Simulation summary

When NbTi2Se6 (space group C2/m) is calculated with optB88-vdW, the mean density of states in a window of roughly ±0.4 eV centred on EF is 0.482 states/eV per atom.